Cs<sub>2</sub>OHAt (P2<sub>1</sub>/m, monoclinic) / r2SCAN with spin–orbit coupling / r²SCAN bandgap including SOC: 2.95 eV